DFT results

compound  case  functional  remark  Hf 4f7/2 BE shift from the substrate signal [eV]  initial-state contribution to the Hf 4f7/2 core-level shift relative to the substrate peak [eV]  Hf 4f7/2 core-level shift from the substrate line (final-state part only) [eV]
HfO2(-111) (monoclinic, hydroxylated, 2.3 terminal OH nm⁻² + 2.3 bridging OH nm⁻²)  surface Hf atom (bonded to 6 O, and to O of the adsorbate; 1.6 Å below the adsorbate-free surface's top heavy atom; one of 2 alike) beside the adsorbed product of the step O-H* + Hf(OiPr)4 → O-Hf(OiPr)3* + iPrOH, coverage 0.76 per nm²  r2SCAN ΔSCF on r2SCAN+rVV10 geometries  its lab check passed, but had no case like this; the product may have lower forms; less sure for a transition metal in a compound  0.15  0.06  0.09